Nb [Im-3m, #229], Sc diffusion via vacancies, on Nb's site, paired with a vacancy of Nb
functional: DFT (r2SCAN)
Q_B(Sc, TS) from Bader charge analysis: 1.32 e
μ(Sc) at the transition state: 0 μB
saddle-point relaxation volume: -4.0 Å^3
shortest Sc–Nb separation in the transition-state geometry: 2.89 Å